The B–P complex (B_C–P_Si) in β-silicon carbide (3C polytype, charge +1, spin 1/2, about Cs symmetry, nucleus: P with 3 C at 1.83 Å and 1 B at 1.86 Å, part of the defect, 1.86 Å from the atom with the most spin) was studied in HSE06 (remark: probably depends on the cell's size), where its site spin magnetisation (Voronoi-cell integration) equals 0.004 electrons, its atomic s spin population ρs (PAW sphere) equals -0.002 electrons, its local p-channel spin population (PAW-sphere projection) equals -0.008 electrons and its d-orbital spin population in the atom's PAW sphere equals 0.010 electrons.

Within HSE06, W on Hf's site in HfO2 (Pca21) (charge -1, spin 3/2, about C1 symmetry, nucleus: Hf with 7 O at 2.05 to 2.22 Å, 3.4 Å from the atom with the most spin) (remark: the electron may be partly the host's own) is found to have a site spin magnetisation (Voronoi-cell integration) of 0.006 electrons, an atomic s spin population ρs (PAW sphere) of 0.001 electrons and a d-orbital spin population in the atom's PAW sphere of 0.005 electrons.

Within r²SCAN on HSE06 geometries, Ga on P's site in zinc-blende GaP (F-43m) (charge 0, spin 1, about C3v symmetry, nucleus: Ga with 4 P at 2.36 to 2.37 Å, 5.96 Å from the atom with the most spin, mean of 6 alike) (remark: the ground state is unsure) is found to have a site spin magnetisation (Voronoi-cell integration) of 0.017 electrons.

Within PBEsol on HSE06 geometries, Co on Hf's site in HfZrO4 (Pc) (polar orthorhombic phase, Hf and Zr in alternate (001) planes, charge 0, spin 5/2, about C1 symmetry, nucleus: Zr with 7 O at 2.05 to 2.29 Å, 3.65 Å from the atom with the most spin) (remark: a lower, rearranged state exists) is found to have a site spin magnetisation (Voronoi-cell integration) of 0.012 electrons.

Within HSE06, Zn on Ga's site next to a vacancy of As in zinc-blende GaAs (F-43m) (charge +1, spin 1/2, about Cs symmetry, nucleus: Ga with 3 As at 2.45 to 2.46 Å, with the most spin) (remark: this charge is never the stable one) is found to have a site spin magnetisation (Voronoi-cell integration) of 0.405 electrons, an atomic s spin population ρs (PAW sphere) of 0.056 electrons, a local p-channel spin population (PAW-sphere projection) of 0.173 electrons and a d-orbital spin population in the atom's PAW sphere of 0.001 electrons.

Interstitial Ca in diamond cubic Si (Fd-3m) (charge 0, spin 1, about C3v symmetry, nucleus: Si with 4 Si at 2.35 to 2.36 Å, 5.97 Å from the atom with the most spin, mean of 6 alike) was studied in HSE06 (remark: probably depends on the cell's size), where its site spin magnetisation (Voronoi-cell integration) equals 0.009 electrons, its atomic s spin population ρs (PAW sphere) equals 0.002 electrons and its local p-channel spin population (PAW-sphere projection) equals 0.001 electrons.

Within PBEsol on HSE06 geometries, the P–Ti complex (P_Si–Ti_Hf) in hafnon (hafnium silicate) (charge 0, spin 1/2, about C2v symmetry, nucleus: Ti with 8 O at 2.08 to 2.63 Å, part of the defect and with the most spin) is found to have a site spin magnetisation (Voronoi-cell integration) of 0.897 electrons.